1. LuCoC$_2$ (space group Amm2): r2SCAN+rVV10 V/N 11 Å3/atom